Task: estimate the r2SCAN result for Al on Ga's site next to Sc on Ga's site in wurtzite GaN (P63mc) (charge 0) (remark: such values missed their lab check, which had only other elements).
Answer: initial-state Ga 2p binding-energy shift from the perfect crystal (mean over 2 atoms 2.8 Å from the defect's centre) 0.02 eV, initial-state Ga 2p binding-energy shift from the perfect crystal (one atom 3.9 Å from the defect's centre) 0.09 eV, initial-state Ga 2p binding-energy shift from the perfect crystal (mean over 2 atoms 4.2 Å from the defect's centre) 0.02 eV and initial-state Ga 2p binding-energy shift from the perfect crystal (mean over 2 atoms 4.5 Å from the defect's centre) 0.01 eV

Task: estimate the r2SCAN result for a single F atom inserted into amorphous Ta₄N (in one simulation cell, at the energetically most favorable site, 2.04, 2.35 and 2.40 Å from neighboring Ta atoms) (remark: a learned potential made the glass).
Answer: vibrational frequency of F in the fixed host (lowest of three modes) 226 cm⁻¹, vibrational frequency of F in the fixed host (middle of three modes) 315 cm⁻¹ and vibrational frequency of F in the fixed host (highest of three modes) 394 cm⁻¹

Q: What does HSE06-D3(BJ)//r2SCAN+rVV10 give for the reaction PH2C(CH3)3(g) → PHC(CH3)3* + H* (dissociative adsorption; PHC(CH3)3 goes to the In atom and H to the As atom) at two bonded surface atoms (bare In and bare As) on clean InAs(110) (1.57 nm² cell) (remark: not checked against measurements)?
A: The adsorption energy before reaction (negative if bound) is -1.30 eV and the reaction energy (from the separated reactants to the product) is -0.75 eV.

Task: estimate the r2SCAN result for Clᵢ diffusion in TaB₂ (P6/mmm, #191) (highest-lying saddle configuration for diffusion in 3D, chlorine neighboured by 2 B, host boron dislodged from lattice sites) (remark: the real crystal is probably full of vacancies, unlike this ideal one).
Answer: shortest Cl-B distance 1.68 Å, distance of Cl from the nearest ideal B site (a vacated one) 1.00 Å and length of Cl's hop 0.89 Å

Q: What does harmonic transition-state theory on r2SCAN+rVV10//rev-vdW-DF2 give for the reaction AlCl3* → AlCl2* + Cl* on Al/Rh-terminated RhAl(110) precovered with 5.9 Cl per nm² (1.01 nm² cell) (remark: the same calculation in rev-vdW-DF2 missed its lab check on clean surfaces' barriers; an adsorbed state may be short-lived; the saddle has no imaginary mode on a rigid slab; the layer rearranges into a higher form than its reference, and a lower one may exist; may be too fast, as any rise to the separated fragments isn't counted)?
A: The log10 of the forward rate constant in s⁻¹ (200 °C) is 6.9, the log10 of the forward rate constant in s⁻¹ (300 °C) is 7.9 and the log10 of the forward rate constant in s⁻¹ (400 °C) is 8.7.

Task: estimate the ωB97M-V/SMD//B3LYP-D4 result for the aqueous cleavage of the Si-O bond of Si(OSiH3)2(OH)-OH (a cluster model of SiO2) by OH⁻ (3 further explicit waters, etchant at 1 mol/L, associative path) (remark: this method missed its lab check).
Answer: gas-phase electronic part of the Gibbs energy barrier at 25 °C 46.3 kJ/mol, continuum solvation part of the Gibbs energy barrier at 25 °C 6.0 kJ/mol, zero-point part of the Gibbs energy barrier at 25 °C -1.1 kJ/mol, thermal enthalpy part of the Gibbs energy barrier at 25 °C -2.9 kJ/mol and entropic (-TΔS) part of the Gibbs energy barrier at 25 °C 7.7 kJ/mol

Q: What does HSE06 on r2SCAN geometries give for an O atom (bonded to 2 In and 2 Zn; 2.70 Å from the defect) (the lower in coupling of 2 such) at an O vacancy with one H 4.6 Å away (charge -1; as H on metal; the missing O was bonded to 3 In and 1 Zn; the metals nearest to the vacant site are In at 1.7 Å, In at 2.3 Å, In at 2.5 Å, In at 2.5 Å and Zn at 3.5 Å) in amorphous In-Zn oxide (In:Zn = 1:1) (remark: such values missed their lab check; a learned potential made the glass; it may ionize in a larger cell; metals trap two of the electrons, and in HSE06 such forms are almost never as stable as charge +1)?
A: The quadrupole coupling C_Q of ¹⁷O is -2.13 MHz.

Q: What does r2SCAN give for an O atom (bonded to 3 In and 1 Zn; 3.25 Å from the defect) at interstitial H (charge +1; as a hydroxyl; nearest metals Zn at 2.4 Å, Zn at 2.5 Å, In at 2.6 Å, Zn at 2.6 Å and Zn at 3.0 Å) in amorphous In-Zn oxide (In:Zn = 2:1) (remark: not checked against measurements; a learned potential made the glass; without the cell's charged background, about 0.2 eV higher per unit of positive charge; with the core hole its sign may differ)?
A: The initial-state O 1s binding-energy shift (relative to its element's mean in the defect-free film) is 0.29 eV and the initial-state O 1s binding-energy shift (relative to the same atom without the defect) is 0.12 eV.

Q: What does PBEsol give for Cu (fcc) sigma-3 (112)[11̄0] symmetric tilt grain boundary containing Cr (one impurity atom per 0.63 nm²) (remark: only its sign in r2SCAN was checked against measurements)?
A: The Rice-Wang change in the work of separation per solute atom (negative if embrittling) (solute at its most stable site on either fracture surface) is 0.24 eV.

Q: What does HSE06//r2SCAN+rVV10 give for the reaction H(surface) + HF(g) → F(surface) + H2(g) on Ge(111), with one H on each top Ge atom, after replacing 4.8 H per nm² by F (1.25 nm² cell) (remark: r2SCAN+rVV10 missed its lab check on metals)?
A: The mean reaction energy (from zero up to this coverage) is -0.14 eV and the mean reaction energy (from 2.4 per nm² up to this coverage) is -0.08 eV.

Task: estimate the r2SCAN ΔSCF result for an In atom (with a share of the trapped electrons; neighbours O at 2.06, 2.21, 2.22, 2.24 and 2.29 Å; nearest metal In at 3.03 Å; 2.75 Å from the defect) at interstitial H (charge -1; as a hydroxyl; nearest metals Zn at 2.5 Å, In at 2.6 Å, In at 2.8 Å, In at 2.9 Å and In at 3.3 Å) in amorphous In-Ga-Zn oxide (In:Ga:Zn = 10:1:1) (remark: not checked against measurements; a learned potential made the glass; it may ionize in a larger cell; metals trap two of the electrons, and in HSE06 such forms are almost never as stable as charge +1; without the cell's charged background, about 0.2 eV higher per unit of positive charge).
Answer: core-level In 3d binding-energy shift (relative to its element's mean in the defect-free film) -0.38 eV

Task: estimate the r2SCAN+rVV10 result for a top Hf atom (originally bonded to 6 F; already out on the surface, 6.3 Å from its lattice site) carrying 3 NH2 (the surface has 3 F fewer) on fluorinated (1̄11)-oriented slab of monoclinic HfO₂ with 18.3 × 10¹⁴ fluorine atoms per cm² (with surface reconstruction, 1.31 nm² surface cell) (remark: the surface has many rebuilt forms, and lower ones may exist; the surface is metastable, as it has a lower form).
Answer: Bader charge of the Hf atom 2.70 e, total Bader charge of the ligands -1.67 e, outward displacement of the Hf atom -0.69 Å, length of the Hf atom's shortest bond to the surface 2.21 Å and number of the Hf atom's remaining bonds to the surface 1